Calculated properties

1. bare Ru(0001), reaction HfCp(NMe2)3 → C11H22HfN3* + H* (by C-H scission; HfCp(NMe2)3 = (cyclopentadienyl)tris(dimethylamido)hafnium) at a full inhibitor layer of diethyl sulfide (bound by Et2S → C2H5S* + C2H5*; 2.5 per nm²), 1.57 nm² cell, gas at 10 Pa: transition-state theory on optB88-vdW//r2SCAN+rVV10 (remark: not checked against measurements; an unconfirmed saddle; assumes that the H is carried off; the inhibitors move aside, over an unknown barrier; with estimated vibrations) log10 of the site-normalized net reaction rate in s⁻¹ at 150 °C, with competing channels neglected -7.1, log10 of the site-normalized net reaction rate in s⁻¹ at 250 °C, with competing channels neglected -7.1, log10 of the site-normalized net reaction rate in s⁻¹ at 350 °C, with competing channels neglected -7.1
2. Pca2_1 HfO$_{2}$ (011) slab in vacuum (4 cation layers), c-axis polarization, per 37 Å² cell: 1 extra F⁻ on the positive side, 1 F in place of O on the negative side: HSE06 on r2SCAN+rVV10 geometries (remark: not checked against measurements; the k-mesh can miss a band edge) E$_{vac}$ − E$_{CBM}$(bulk) at the positive polar face 3.28 eV, electron affinity from the bulk CBM at the negative polar surface 1.28 eV